Calculated properties

## vacancy-ordered double perovskite Rb2SnBr6(111) slab, 18.4 Å film
rSCAN results
electron affinity: 4.9 eV

## AsSbSTe2 (R3m), 2D sheet, 3 layers
PBE+D3 results
remark: doubtful
electron affinity: 3.9 eV

## Hf4ZrSe10 (C2/m), sheet, 1 layer
rev-vdW-DF2 results
electron affinity: 5.2 eV

## MoSTe, neutral tellurium antisite on the sulfur site (Te_S) in a sheet, 36-atom cell
DFT-PBE results
remark: doubtful
electron affinity: 3.4 eV